Calculated properties

crystal & symmetry & system & theory & isotropic ¹¹B hyperfine coupling constant [MHz] & axial part b of the boron-11 hyperfine tensor (where A∥ = a + 2b) [MHz] & ¹¹B nuclear quadrupole coupling eQV_zz/h [MHz] & spin density integrated over the atom's Voronoi cell [electrons] \\
\hline
h-boron nitride & P6_3/mmc & B-on-N antisite defect, at the measured lattice, charge -1, spin 1/2, about C3v symmetry, nucleus: B with 2 N at 1.46 Å and 1 B at 1.57 Å, 1.57 Å from the atom with the most spin, mean of 3 alike & PBEsol on HSE06 geometries & -10.6 & 5.55 & 4.17 & 0.096 \\